DFT results

rev-vdW-DF2 run on I atom transfer from adsorbed SiI2 to the Si-terminated (112) surface of tetragonal MoSi2, leaving SiI* finished: length of the breaking Si-I bond in the transition state = 2.63 angstrom, magnitude of the imaginary vibrational wavenumber at the saddle point, slab kept rigid = 17 cm⁻¹, net atomic Bader charges summed over the adsorbate in the transition state = -0.27 e, ZPE difference between transition state and initial state = -0.01 eV
rev-vdW-DF2 run on SiICH2CHCH2* → SiCH2CHCH2* + I* on Ni/Si-terminated NiSi(111) (remark: the saddle has no imaginary mode on a rigid slab; the surface itself rearranges) finished: length of the breaking Si-I bond in the transition state = 2.67 angstrom, net atomic Bader charges summed over the adsorbate in the transition state = -1.14 e, ZPE difference between transition state and initial state = -0.01 eV
rev-vdW-DF2 run on I atom transfer from adsorbed SiI2CH3 to the Si-terminated (112) surface of tetragonal WSi2, leaving SiICH3* finished: length of the breaking Si-I bond in the transition state = 2.86 angstrom, magnitude of the imaginary vibrational wavenumber at the saddle point, slab kept rigid = 15 cm⁻¹, net atomic Bader charges summed over the adsorbate in the transition state = -0.25 e, ZPE difference between transition state and initial state = -0.02 eV
rev-vdW-DF2 run on the reaction cyclo[C(CH2CH3)(SiI2)CHCHCHCH]* → cyclo[C(CH2CH3)(SiI)CHCHCHCH]* + I* on Si-terminated NiSi2(111) finished: length of the breaking Si-I bond in the transition state = 3.34 angstrom, magnitude of the imaginary vibrational wavenumber at the saddle point, slab kept rigid = 81 cm⁻¹, net atomic Bader charges summed over the adsorbate in the transition state = -1.46 e, ZPE difference between transition state and initial state = -0.02 eV
rev-vdW-DF2 run on splitting of chemisorbed SiBr3I into adsorbed SiBr3 and an iodine adatom on Si-terminated TaSi2(10-12) finished: length of the breaking Si-I bond in the transition state = 2.81 angstrom, magnitude of the imaginary vibrational wavenumber at the saddle point, slab kept rigid = 47 cm⁻¹, net atomic Bader charges summed over the adsorbate in the transition state = -0.36 e, ZPE difference between transition state and initial state = -0.02 eV
rev-vdW-DF2 run on the reaction cyclo[C(CH2CH3)(SiI2)CHCHCHCH]* → cyclo[C(CH2CH3)(SiI)CHCHCHCH]* + I* on Si-terminated CoSi2(111) (remark: the saddle has no imaginary mode on a rigid slab) finished: length of the breaking Si-I bond in the transition state = 2.79 angstrom, net atomic Bader charges summed over the adsorbate in the transition state = -0.80 e, ZPE difference between transition state and initial state = 0.00 eV
rev-vdW-DF2 run on surface reaction SiIN(C(CH3)(NCH3))(CH3)(ads) → SiN(C(CH3)(NCH3))(CH3)(ads) + I(ads) on IrSi(011) with Si termination (lattice parameters b < a < c) finished: length of the breaking Si-I bond in the transition state = 3.14 angstrom, magnitude of the imaginary vibrational wavenumber at the saddle point, slab kept rigid = 41 cm⁻¹, net atomic Bader charges summed over the adsorbate in the transition state = 0.23 e, ZPE difference between transition state and initial state = -0.03 eV
rev-vdW-DF2 run on bond scission of adsorbed SiI2CH3 that gives SiICH3* and I* on molybdenum (110) (remark: the saddle is mainly another motion than the bond's breaking; a reactant or product has no intact minimum; further bonds break past the saddle) finished: length of the breaking Si-I bond in the transition state = 2.88 angstrom, magnitude of the imaginary vibrational wavenumber at the saddle point, slab kept rigid = 20 cm⁻¹, net atomic Bader charges summed over the adsorbate in the transition state = -0.53 e, ZPE difference between transition state and initial state = -0.01 eV